DFT results

We ran r2SCAN meta-GGA on N2ReTa2 (I4/mmm) and found that its decomposition energy ΔEd (compound minus competing phases) is 87 meV atom⁻¹.

We ran r2SCAN meta-GGA on AlLiO6Si2 (Ibam) and found that its decomposition energy ΔEd (compound minus competing phases) is 6 meV atom⁻¹.

We ran r2SCAN meta-GGA on SrCa5Sn3 (Imm2) and found that its decomposition energy ΔEd (compound minus competing phases) is 37 meV atom⁻¹.

We ran r2SCAN meta-GGA on As2Cu3Mn3P (P-62m) and found that its decomposition energy ΔEd (compound minus competing phases) is 51 meV atom⁻¹ and its N(EF) is 0.15 per eV per atom.

When NaB2CN (Pmma) is calculated with r2SCAN meta-GGA, the decomposition energy ΔEd (compound minus competing phases) is 30 meV atom⁻¹.

When B2KO6Rb2Sc (P-3m1) is calculated with r2SCAN meta-GGA, the decomposition energy ΔEd (compound minus competing phases) is 6 meV atom⁻¹.

We ran r2SCAN meta-GGA on Cl4F2IrK (C2/c) and found that its decomposition energy ΔEd (compound minus competing phases) is 16 meV atom⁻¹.

When AlSbO4 (P2/c) is calculated with r2SCAN meta-GGA, the decomposition energy ΔEd (compound minus competing phases) is 11 meV atom⁻¹.

We ran rev-vdW-DF2 on S3SeTh2 (Pmc2_1) and found that its decomposition energy ΔEd (compound minus competing phases) is 7 meV atom⁻¹.

We ran DFT (PBE) on Cs3Sn4Tl (Ama2) and found that its decomposition energy ΔEd (compound minus competing phases) is -14 meV atom⁻¹.

When Br5ClPdTl2 (Cm) is calculated with r2SCAN+rVV10, the decomposition energy ΔEd (compound minus competing phases) is 24 meV atom⁻¹ and the cohesive energy of the solid is 2.65 eV atom⁻¹.

We ran r2SCAN meta-GGA on Mo2O11Pa2 (Cmm2) and found that its decomposition energy ΔEd (compound minus competing phases) is 31 meV atom⁻¹.

We ran r2SCAN meta-GGA on thallium tetrathiophosphate (Tl3PS4) (R3m) and found that its decomposition energy ΔEd (compound minus competing phases) is 25 meV atom⁻¹.

When LiP4Ru4Zn (I4mm) is calculated with r2SCAN meta-GGA, the decomposition energy ΔEd (compound minus competing phases) is 65 meV atom⁻¹ and the N(EF) is 0.27 per eV per atom.

We ran r2SCAN+rVV10 on BiF6NaTl2 (C2/c) and found that its decomposition energy ΔEd (compound minus competing phases) is 20 meV atom⁻¹.

When LiVO2F2 (I41md) is calculated with r2SCAN+rVV10, the decomposition energy ΔEd (compound minus competing phases) is 29 meV atom⁻¹.

When As3HgSi5Tl (P3m1) is calculated with r2SCAN+rVV10, the decomposition energy ΔEd (compound minus competing phases) is 112 meV atom⁻¹ and the N(EF) is 0.09 per eV per atom.

We ran r2SCAN meta-GGA on chromium monogermanide (CrGe) (C2/m) and found that its decomposition energy ΔEd (compound minus competing phases) is 15 meV atom⁻¹ and its N(EF) is 0.45 per eV per atom.

We ran r2SCAN meta-GGA on F2NbO4Sb (I2_12_12_1) and found that its decomposition energy ΔEd (compound minus competing phases) is 20 meV atom⁻¹.

When tetragonal BaCu2S2 is calculated with r2SCAN meta-GGA, the decomposition energy ΔEd (compound minus competing phases) is 12 meV atom⁻¹.

We ran r2SCAN+U on Rb4CrO(CO3)2(HCO3) (Pm) and found that its decomposition energy ΔEd (compound minus competing phases) is 55 meV atom⁻¹.

We ran r2SCAN+U on chromium antimonate (CrSbO4) (I4_1md) and found that its decomposition energy ΔEd (compound minus competing phases) is -120 meV atom⁻¹.

We ran r2SCAN meta-GGA on BaFe2N2 (I4/mmm) and found that its decomposition energy ΔEd (compound minus competing phases) is 115 meV atom⁻¹ and its N(EF) is 0.18 per eV per atom.

We ran r2SCAN+rVV10 on Cu5Ti2I13 (P1) and found that its decomposition energy ΔEd (compound minus competing phases) is 26 meV atom⁻¹.

When BiNa3S4Zn (R3m) is calculated with r2SCAN+rVV10, the decomposition energy ΔEd (compound minus competing phases) is 82 meV atom⁻¹.

We ran r2SCAN+U on F7LiNiV (C2) and found that its decomposition energy ΔEd (compound minus competing phases) is 20 meV atom⁻¹.

When Na6O10Ru3 (P1) is calculated with r2SCAN meta-GGA, the decomposition energy ΔEd (compound minus competing phases) is 20 meV atom⁻¹.

When AuBiLi2 (P-3m1) is calculated with r2SCAN meta-GGA, the decomposition energy ΔEd (compound minus competing phases) is 50 meV atom⁻¹ and the N(EF) is 0.18 per eV per atom.

We ran r2SCAN meta-GGA on Mg5Tl3Tm (Amm2) and found that its decomposition energy ΔEd (compound minus competing phases) is 22 meV atom⁻¹.

We ran r2SCAN meta-GGA on Al3Cl3I12La2 (R32) and found that its decomposition energy ΔEd (compound minus competing phases) is 25 meV atom⁻¹.

We ran r2SCAN meta-GGA on Sr2BC2N2(CN) (P-1) and found that its decomposition energy ΔEd (compound minus competing phases) is 417 meV atom⁻¹.

We ran r2SCAN+rVV10 on Au2GeSe4Sr (I222) and found that its decomposition energy ΔEd (compound minus competing phases) is 33 meV atom⁻¹.